[DFT (PBEsol)] Li2SnS2Se (space group Cmc21, #36) (remark: without LO-TO splitting): ω_max(Γ) = 388 1/cm